DFT results

[r2SCAN+rVV10] wurtzite AlN with C on 2.08% of the anion sites and O on 2.08% of the anion sites, stress-free, Al48CN46O cell, uniform polarization reversal through the layered hexagonal structure: mean anion travel with respect to the cation sublattice = 1.135 angstrom, average dynamical charge per anion along the switching path = -2.97 e
[r2SCAN+rVV10] wurtzite AlN with 8.33% Mg and 8.33% Ti on the cation sublattice, ε = +2% (biaxial), (0001) film, Al40Mg4Ti4N48 SQS supercell, collective wurtzite-to-wurtzite inversion via the layered-hexagonal geometry: mean anion travel with respect to the cation sublattice = 1.055 angstrom, average dynamical charge per anion along the switching path = -3.06 e
[r2SCAN+rVV10] La/V co-substituted Pca2₁ ZrO2 (La on 3.12% of cation sites, V on 3.12% of cation sites), stress-free, one SQS (Zr30LaVO64), homogeneous switching, polar layers become spacers and spacers become polar: mean anion travel with respect to the cation sublattice = 0.519 angstrom, average dynamical charge per anion along the switching path = -1.95 e
[r2SCAN+rVV10] polar orthorhombic (Pca21) ZrO2 with Ba on 6.25% of the cation sites and Nb on 12.5% of the cation sites, stress-free, one quasi-random Zr26Nb4Ba2O64 cell, uniform polarization reversal with oxygen crossing the cation planes, through Pbcm: mean anion travel with respect to the cation sublattice = 0.662 angstrom, average dynamical charge per anion along the switching path = -2.05 e
[r2SCAN+rVV10] polar orthorhombic (Pca21) ZrO2 with Mg on 3.12% of the cation sites, compensating vacancies on 1.56% of the O sites and uncompensated vacancies on 3.12% of the O sites, stress-free, one quasi-random Zr31MgO61 cell, uniform polarization reversal with the polar and spacer layers swapping roles: mean anion travel with respect to the cation sublattice = 0.511 angstrom, average dynamical charge per anion along the switching path = -2.04 e
[r2SCAN+rVV10] Sc/P co-substituted Pca2₁ HfO2 (Sc on 3.12% of cation sites, P on 3.12% of cation sites), no applied stress, one quasirandom Hf30ScPO64 supercell, single-domain homogeneous reversal, Pbcm-mediated, O crossing from one side of the cation planes to the other: mean anion travel with respect to the cation sublattice = 0.746 angstrom, average dynamical charge per anion along the switching path = -2.06 e
[r2SCAN+rVV10] polar orthorhombic (Pca21) ZrO2 with Nd on 6.25% of the cation sites and compensating vacancies on 1.56% of the O sites, (001) film at 0% biaxial strain, one quasi-random Zr30Nd2O63 cell, uniform polarization reversal with the polar and spacer layers swapping roles: mean anion travel with respect to the cation sublattice = 0.515 angstrom, average dynamical charge per anion along the switching path = -1.97 e
[r2SCAN+rVV10] Ca-substituted wurtzite ZnO (25% cation-site substitution), ε = +2% (biaxial), (0001) film, Zn36Ca12O48 SQS supercell, collective wurtzite-to-wurtzite inversion via the layered-hexagonal geometry: mean anion travel with respect to the cation sublattice = 0.908 angstrom, average dynamical charge per anion along the switching path = -2.10 e
[r2SCAN+rVV10] wurtzite GaN with 16.7% Ca and 16.7% Zr on the cation sublattice, ε = -2% (biaxial), (0001) film, Ga32Ca8Zr8N48 SQS supercell, collective wurtzite-to-wurtzite inversion via the layered-hexagonal geometry: mean anion travel with respect to the cation sublattice = 1.320 angstrom, average dynamical charge per anion along the switching path = -2.95 e
[r2SCAN+rVV10] ZrO2, polar orthorhombic phase (Pca21), (101) film at -3% in-plane biaxial strain, single-domain switching via the tetragonal structure: mean anion travel with respect to the cation sublattice = 0.624 angstrom, average dynamical charge per anion along the switching path = -1.99 e
[r2SCAN+rVV10] wurtzite GaN with 25% Ca and 12.5% Nb on the cation sublattice, stress-free, single Ga30Ca12Nb6N48 special quasirandom structure, collective polarization reversal through the hexagonal-BN-like intermediate: mean anion travel with respect to the cation sublattice = 1.262 angstrom, average dynamical charge per anion along the switching path = -3.04 e
[r2SCAN+rVV10] wurtzite ZnO doped with Si (4.17% of cation sites), charge-compensated by cation vacancies (4.17% of cation sites), stress-free, single Zn44Si2O48 special quasirandom structure, collective polarization reversal through the hexagonal-BN-like intermediate: mean anion travel with respect to the cation sublattice = 1.247 angstrom, average dynamical charge per anion along the switching path = -1.99 e
[r2SCAN+rVV10] ZrO2:Se in the polar Pca21 orthorhombic phase, 6.25% anion-site substitution, uniform P → −P switching, O through the cation planes via Pbcm, unstressed Zr32O60Se4 cell: mean anion travel with respect to the cation sublattice = 0.608 angstrom, average dynamical charge per anion along the switching path = -2.03 e
[r2SCAN+rVV10] polar orthorhombic (Pca21) HfO2 with Y on 12.5% of the cation sites and compensating vacancies on 3.12% of the O sites, (001) film at +2% biaxial strain, one quasi-random Hf28Y4O62 cell, uniform polarization reversal with the polar and spacer layers swapping roles: mean anion travel with respect to the cation sublattice = 0.465 angstrom, average dynamical charge per anion along the switching path = -1.88 e
[r2SCAN+rVV10] Y/Nb co-substituted Pca2₁ HfO2 (Y on 6.25% of cation sites, Nb on 6.25% of cation sites), ε = -2% (biaxial), (001) film, Hf28Y2Nb2O64 SQS supercell, uniform P reversal along the tetragonal-mediated path: mean anion travel with respect to the cation sublattice = 0.599 angstrom, average dynamical charge per anion along the switching path = -2.03 e
[r2SCAN+rVV10] wurtzite ZnO doped with La (4.17% of cation sites), charge-compensated by cation vacancies (2.08% of cation sites), stress-free, single Zn45La2O48 special quasirandom structure, collective polarization reversal through the hexagonal-BN-like intermediate: mean anion travel with respect to the cation sublattice = 1.260 angstrom, average dynamical charge per anion along the switching path = -2.00 e
[r2SCAN+rVV10] polar orthorhombic (Pca21) HfO2 with In on 6.25% of the cation sites and compensating vacancies on 1.56% of the O sites, (111) film at 0% biaxial strain, one quasi-random Hf30In2O63 cell, uniform polarization reversal with the polar and spacer layers swapping roles: mean anion travel with respect to the cation sublattice = 0.546 angstrom, average dynamical charge per anion along the switching path = -1.94 e
[r2SCAN+rVV10] ZrO2:Se in the polar Pca21 orthorhombic phase, 3.12% anion-site substitution, Zr32O62Se2 cell at zero stress, coherent polarization reversal in which polar layers become spacers and vice versa: mean anion travel with respect to the cation sublattice = 0.636 angstrom, average dynamical charge per anion along the switching path = -1.97 e
[r2SCAN+rVV10] Sr-substituted polar orthorhombic HfO2 with Sr on 6.25% of cation sites and 3.12% of the O sites vacant to compensate it, (001) film, 0% biaxial strain, Hf30Sr2O62 SQS cell, homogeneous polarization switching via Pbcm with O crossing the cation planes: mean anion travel with respect to the cation sublattice = 0.676 angstrom, average dynamical charge per anion along the switching path = -2.02 e
[r2SCAN+rVV10] wurtzite GaN with Zn on 12.5% of the cation sites and Ge on 12.5% of the cation sites, stress-free, one quasi-random Ga36Zn6Ge6N48 cell, uniform polarization reversal through the layered hexagonal structure: mean anion travel with respect to the cation sublattice = 1.279 angstrom, average dynamical charge per anion along the switching path = -2.98 e
[r2SCAN+rVV10] Sc/W co-substituted Pca2₁ HfO2 (Sc on 12.5% of cation sites, W on 6.25% of cation sites), unstressed, one Hf26Sc4W2O64 SQS, uniform polarization inversion, polar → tetragonal → reversed polar (remark: the tetragonal structure is distorted): mean anion travel with respect to the cation sublattice = 0.549 angstrom, average dynamical charge per anion along the switching path = -1.93 e
[r2SCAN+rVV10] Sc/W co-substituted Pca2₁ Hf0.5Zr0.5O2 (Sc on 6.25% of cation sites, W on 3.12% of cation sites), no applied stress, one quasirandom Zr15Hf14Sc2WO64 supercell, single-domain homogeneous reversal, Pbcm-mediated, O crossing from one side of the cation planes to the other: mean anion travel with respect to the cation sublattice = 0.697 angstrom, average dynamical charge per anion along the switching path = -2.03 e